Calculated properties

When GdCd₄O(BO₃)₃ in Cm is calculated with GGA-PBEsol, the spin moment of gadolinium is 6.77 μB.

When tetragonal GdC₂ is calculated with HSE06+D3, the spin moment of gadolinium is 6.95 μB.

When LiGdF4 in I41/a is calculated with RPBE, the spin moment of gadolinium is 6.84 μB.

We ran B3LYP on GdFeO3 in Pnma and found that its spin moment of gadolinium is 6.86 μB and its spin moment of iron is 3.92 μB.